Simulation summary

Calculations on rutile GeO2 (P42/mnm) with Ti on 4.17% of the Ge sites (1.5×10²¹ cm⁻³) (periodic array of neutral dopants, at the undoped r2SCAN lattice, no spin-orbit coupling) with HSE06 on r2SCAN geometries (remark: not checked against measurements) yield a mean energy of the third-lowest Ti d level in the conduction band (above the valence band edge) of 7.21 eV, a bottom of the third-lowest Ti d level in the conduction band (above the valence band edge) of 7.10 eV, a top of the third-lowest Ti d level in the conduction band (above the valence band edge) of 7.40 eV, a filling of the third-lowest Ti d level in the conduction band of 0.0 % and a share on Ti of the third-lowest Ti d level in the conduction band of 38 %.